First-principles data

crystal; case; method; remark; result
(0001)-oriented wurtzite Al0.86B0.14N between shorted (111)-oriented molybdenum electrodes; t = 8 cation layers, ordered zigzag chains of minority cations, bcc Mo strained to film, monodomain, abrupt interfaces; HSE06 band edges on the r2SCAN+rVV10 line-up; this method missed its lab check; "electron Schottky barrier height with polarization pointing away from the interface 3.32 eV; n-type SBH (polarization into the interface) 2.50 eV; p-type SBH (polarization away from the interface) 2.50 eV; EF − EV at the interface that the polarisation points towards 3.32 eV"
an O vacancy with 2 N in place of 2 O beside it near the interface of amorphous HfO2 on amorphous InGa3Zn2O8; 0.7 Å into the amorphous InGa3Zn2O8 from interface 1; TASK; "one site in one model; the glass itself may hold the carrier; involves a charge at which two N have bonded as N2 or its anion; the defect moves or rebonds away from this site; a nearby site is lower; a lower state of another sort isn't counted; includes a wider rearrangement of the stack; the same calculation in HSE06 missed its lab check"; defect level (+6/0) above EV of a-InGa3Zn2O8 1.72 eV
oxygen interstitial near the heterointerface of an amorphous SiO2 film on amorphous InGaZnO4; within amorphous SiO2, 1.8 Å off interface 1, attached to 2 Si in charge state q = +2, to 2 Si in charge state q = -2; HISS; "one site in one model; the same calculation in HSE06 missed its lab check"; defect level (0/-2) above EV of a-InGaZnO4 2.74 eV
the reaction Hf(CH3)Cp2* → HfCp2* + CH3* on Si-terminated HfSi(210) (axes b < c < a); -; r2SCAN+rVV10//rev-vdW-DF2; the same calculation in rev-vdW-DF2 missed its lab check; forward activation barrier from the adsorbed reactant 1.09 eV